[SevenNet-0 (machine-learned potential)] orthorhombic AuIn4 (space group Ccce, #68): softest optical mode frequency at q = 0 (negative if unstable) = 15.28 1/cm
[EAM (force field)] rhombohedral MgAg (space group R-3m, #166) (remark: doubtful: it relaxed to a cell whose proportions differ from the given one's by over 8%): softest optical mode frequency at q = 0 (negative if unstable) = 91.77 1/cm
[EAM (force field)] CoNiCu (space group C2/m): softest optical mode frequency at q = 0 (negative if unstable) = 108.5 1/cm
[SevenNet-l3i5 (machine-learned potential)] tetragonal ThCo2Sn2 (space group P4/nmm, #129): softest optical mode frequency at q = 0 (negative if unstable) = -44.76 1/cm
[MACE-MPA-0 (machine-learned potential)] rhombohedral Li2Ag (space group R3m, #160): softest optical mode frequency at q = 0 (negative if unstable) = 124.1 1/cm
[PET-OMat-S+D3(BJ) (machine-learned potential)] Cu2WS2Se2 (space group P2): softest optical mode frequency at q = 0 (negative if unstable) = 78.47 1/cm
[PET-OMat-S (machine-learned potential)] monoclinic Pb6SeS5 (space group C2/m, #12): softest optical mode frequency at q = 0 (negative if unstable) = 24.85 1/cm
[SevenNet-l3i5 (machine-learned potential)] rhombohedral CoAgAl4 (space group R-3m, #166): softest optical mode frequency at q = 0 (negative if unstable) = 80.80 1/cm